Calculated properties

At the ωB97M-V//r2SCAN+rVV10 level, adsorbed InCl3 on hydroxylated bixbyite-type In2O3(111), 3.4 bridging OH/nm² (coverage 0.56 per nm², intact) (remark: not checked against measurements; counts from the monomer, though the vapour can be largely dimers) shows a ΔE_ads (negative means binding) of -2.74 eV.
At the RPBE-D3//r2SCAN+rVV10 level, HfCl4 on an initially clean (10-10) surface of AlN (coverage 1.08 per nm², intact) (remark: not checked against measurements) shows a ΔE_ads (negative means binding) of -4.64 eV.
At the HSE06-D3//r2SCAN+rVV10 level, W(CO)6 on the fully Si–OH terminated 4H-SiC(0001) surface (coverage 1.02 per nm², intact) (remark: not checked against measurements; an idealized termination) shows a ΔE_ads (negative means binding) of -0.46 eV.
According to optB88-vdW//rev-vdW-DF2, H2 on Rh(111) in the presence of preadsorbed acac (1.3 ligands/nm²) (1.57 nm² cell, acac: acetylacetonate) (remark: the same calculation in rev-vdW-DF2 missed its lab check on clean surfaces; it may split as it lands) has a binding energy to the surface (negative if bound) of -0.38 eV.
At the optB88-vdW//rev-vdW-DF2 level, adsorbed NO on the Si-terminated (111) surface of CoSi2 at a preadsorbed Si coverage of 16.1 atoms nm⁻² (1.12 nm² cell) (remark: the same calculation in rev-vdW-DF2 missed its lab check on clean surfaces) shows a binding energy to the surface (negative if bound) of -1.18 eV and an E_ads − E_ads(clean surface), positive if weaker of 0.54 eV.
At the ωB97M-V//r2SCAN+rVV10 level, CHF3 at the β-Si3N4(0001) surface with F and NH densities of 6.0 and 6.0 per nm² (coverage 0.67 per nm², intact) (remark: not checked against measurements) shows a ΔE_ads (negative means binding) of -0.32 eV.
According to r2SCAN+rVV10, ZnMe2 adsorbed on α-cristobalite SiO2(101) with 4.9 single silanols per nm² (coverage 0.61 per nm², intact) (remark: this method missed its lab check) has a ΔE_ads (negative means binding) of -0.57 eV.
At the rev-vdW-DF2//r2SCAN+rVV10 level, NEt3 adsorbed on diamond(100)-(2×1), with one H on each dimer atom (coverage 0.99 per nm², intact) (remark: not checked against measurements) shows a ΔE_ads (negative means binding) of -0.39 eV.